DFT-PBE run on Si2CGe (Cm), (010) plane strained biaxially by -3.6% finished: density of states within about 0.2 eV of the Fermi level = 0.096 states/eV per atom, mean in-plane stress, positive in tension = -10.53 GPa
revTPSS run on NiHgPb4 (I422) finished: volume = 24.5 Å³/atom